DFT results

Calculations on As3MgP in Pc, No. 7 with PET-MAD-S 1.6+D3(BJ) (machine-learned potential) yield an E_f of -0.31 eV per atom.
With r2SCAN+rVV10, we obtain for RuGe2 in C2/m (+1% uniaxial strain along [100]) a DOS near EF (about ±0.2 eV) of 0.156 states/eV per atom, an elastic strain energy of 1.395 meV atom⁻¹ and a stress along the uniaxial loading direction (positive for tension) of 2.944 GPa.
With r2SCAN, we obtain for WIrCu in P4/nmm (on the lattice of RuIrCu) an intrinsic resistivity at 300 K of 12.4 micro-ohm cm.
With PBEsol, we obtain for CuInOS in R-3m, No. 166 an elastic stiffness c44 of 31.69 GPa, a Voigt-Reuss-Hill Poisson ratio ν_VRH of 0.433, a longitudinal sound speed in the polycrystalline material of 4.544 km s⁻¹, a polycrystalline transverse sound velocity of 1.565 km s⁻¹ and a Debye temperature ΘD from the average sound velocity of 217.5 K.
Calculations on Mg3RhCu2 in P4/mmm with PBEsol yield a calculated VBM–CBM gap of 0.00 eV.
With PBEsol, we obtain for InO2P in R-3m, No. 166 an E_f of -0.95 eV per atom.
With r2SCAN, we obtain for Al3InN3P in P3m1, No. 156 a frequency of the lowest Γ-point optical mode (negative values denote imaginary frequencies) of 89.85 cm-1.
With r2SCAN+rVV10, we obtain for CGe3 in P3m1, No. 156 an E_f of 0.57 eV per atom.